DFT results

PBE run on Ni3Sn-type InSc3 finished: K_0 = 63 GPa
r2SCAN run on Cl6MnNi (R-3) finished: cell volume per atom = 20.3 Å³/atom